Benchmark for kochkarite (PbBi4Te7)

### Lattice constant a
| source | value | notes |
|---|---|---|
| PBE+D3(BJ) | 4.412 Å | calculated |
| lab | 4.44 Å | GeSb4Te7 type, trigonal, cell with tripled c axis |
| lab | 4.42 Å | GeSb4Te7 type, trigonal |
| lab | 4.426 Å | trigonal |